## TaNb2W8 (001) surface (C2/m, #12), 13.7 Å film
hybrid DFT (HSE06) results
vacuum work function: 3.80 eV

## IrTe5 (C2/m, #12)
DFT (PBEsol) results
remark: without LO-TO splitting
highest-frequency Γ mode without LO–TO splitting: 168 cm^-1

## AuBiOS (Cmme)
DFT (PBEsol) results
bulk modulus B_0: 91 GPa

## Hf2NiGe2 (001) surface (C2/m, #12), 8.5 Å film
GAM results
remark: doubtful: it includes the strain energy of another functional's geometry
specific surface energy: 2.06 J m-2

## Li2SeI6 (R-3, #148)
PBEsol+D3(BJ) results
remark: doubtful
hole effective mass m_h* harmonically averaged over directions: 0.735 m0

## La4YGa5 (101) surface (P4/mmm, #123), 3.6 Å film
hybrid DFT (HSE06) results
density of electronic states g(E) within roughly 0.2 eV on either side of the Fermi level: 1.013 states/eV per atom

## SrCuGaN (100) surface (P4/nmm, #129), 3.7 Å film
hybrid DFT (HSE06) results
calculated energy band gap: 0.00 eV

## NbCo (010) surface (Pnma, #62), 4.0 Å film
mBEEF results
remark: doubtful: it includes the strain energy of another functional's geometry
specific surface energy: 2.44 J m-2

## La3Sb2S (P-3m1, #164), neutral S antisite on the Sb site (S_Sb), 24-atom cell, from the pure elements
hybrid DFT (HSE06) results
remark: doubtful: it includes the strain energy of another functional's geometry
defect formation energy: -1.28 eV

## BeCdZn2S4 (R3m, #160), neutral interstitial Cu atom (Cu_i), 32-atom cell, from the pure elements
r²SCAN+rVV10 results
defect formation energy: 2.78 eV

## Sc2IrNiPt2 (C2/m, #12)
PET-OMat-S (machine-learned potential) results
θ_D^el: 322.5 K

## HfZr4Ag (110) surface (P4/mmm, #123), 4.4 Å film
DFT (PBEsol) results
density of electronic states g(E) within roughly 0.2 eV on either side of the Fermi level: 1.124 states/eV per atom

## InGa3P2As2 (Cm)
DFT (PBEsol) results
average volume per atom: 22.6 Å³ per atom

## RuIr4 (110) surface (I4/m, #87), 17.1 Å film
SCAN+rVV10 results
density of electronic states g(E) within roughly 0.2 eV on either side of the Fermi level: 0.967 states/eV per atom

## La2IrAu3Ga4 (P-4m2, #115), neutral Au antisite on the Ga site (Au_Ga) (site 2 of 3), 30-atom cell, from the pure elements
BEEF-vdW results
remark: doubtful: it includes the strain energy of another functional's geometry
defect formation energy: 0.52 eV

## Pd4In3 (R-3, #148), Sn-on-In substitution (Sn_In), 1 in 12
r²SCAN+SOC results
density of electronic states g(E) within roughly 0.4 eV on either side of the Fermi level: 0.331 states/eV per atom

## Pb4F7I (Cmcm, #63)
sX-LDA results
calculated largest energy gap near the Fermi level: 3.547 eV
calculated ε(lowest unoccupied) − ε(highest occupied): 3.547 eV

## Sr2PtH6 (110) surface (Cmce, #64), 7.7 Å film
DFT (r2SCAN) results
specific surface energy: 0.65 J m-2

## Ni3Ge (100) surface (I4/mmm, #139), 9.0 Å film
DFT (PBEsol) results
density of electronic states g(E) within roughly 0.2 eV on either side of the Fermi level: 0.956 states/eV per atom

## TiMo2 (10-10) surface (P-3m1, #164), 7.6 Å film
HSE03 results
density of electronic states g(E) within roughly 0.2 eV on either side of the Fermi level: 0.790 states/eV per atom

## MnPd6Ni (P4/mmm), Cu substituting for Ni, 1 in 4
DFT (LDA) results
density of electronic states g(E) within roughly 0.4 eV on either side of the Fermi level: 1.342 states/eV per atom
spin polarization ratio near the Fermi energy: -9.32 %
max. atomic spin moment m_s: 3.800 Bohr magnetons

## Rh2B (Pnnm)
DFT (PBEsol) results
density of electronic states g(E) within roughly 0.2 eV on either side of the Fermi level: 0.867 states/eV per atom
modulus of rigidity (Hill average): 69.11 GPa
isotropic Young's modulus in the Voigt–Reuss–Hill (VRH) scheme: 190.7 GPa
Poisson's ratio (Hill): 0.379
polycrystalline longitudinal elastic wave velocity v_l: 5.901 km/s
transverse acoustic velocity v_T in polycrystalline form: 2.602 km/s

## Pb6Se5 (C2/m, #12)
DFT (PBEsol) results
remark: without LO-TO splitting
highest-frequency Γ mode without LO–TO splitting: 144 cm^-1

## MgCdSTe (R3m, #160)
DFT (r2SCAN) results
calculated largest energy gap near the Fermi level: 0.835 eV
calculated ε(lowest unoccupied) − ε(highest occupied): 0.835 eV

## Cu2SiO3 (110) surface (Cmc21, #36), 4.7 Å film
GAM results
remark: doubtful: it includes the strain energy of another functional's geometry
specific surface energy: 0.40 J m-2

## Au3InSbBi (P21/m, #11), neutral Bi monovacancy (V_Bi), 24-atom cell, from the pure elements
hybrid DFT (HSE06) results
remark: doubtful: it includes the strain energy of another functional's geometry
defect formation energy: 0.06 eV

## ilmenite-type sodium manganese trichloride
WC results
max. atomic spin moment m_s: 4.361 Bohr magnetons

## W6PtNi (P4/mmm, #123), Fe-on-Ni substitution (Fe_Ni), 1 in 4
PBEsol+DMFT results
long-time d-shell moment in the paramagnet (maximum over sites): 1.203 Bohr magnetons
max. instantaneous d moment: 2.101 Bohr magnetons

## ZnV2O4 (R3m), neutral O vacancy (site 4 of 4), 28-atom cell, from the pure elements
r²SCAN+D3(BJ)-ATM results
remark: doubtful: it includes the strain energy of another functional's geometry
defect formation energy: 5.46 eV

## Ga8TeSe3S4 (Pm, #6), neutral Te antisite on the Se site (Te_Se) (site 2 of 3), 32-atom cell
optPBE-vdW results
calculated largest energy gap near the Fermi level: 0.960 eV
calculated ε(lowest unoccupied) − ε(highest occupied): 0.960 eV

## Ga2AlAsSb2 (C222, #21), Sn-on-As substitution (Sn_As), 12.5% Sn
DFT (PBEsol) results
calculated ε(lowest unoccupied) − ε(highest occupied): 0.000 eV

## Mg5Ni3O8 (R-3m, #166), neutral Mg monovacancy (V_Mg) (site 2 of 3), 32-atom cell
DFT (PBEsol) results
remark: doubtful: the moment doesn't fit the electron count, so bands are partly filled on this k-mesh
total spin magnetic moment of the cell: 11.88 Bohr magnetons
max. atomic spin moment m_s: 1.457 Bohr magnetons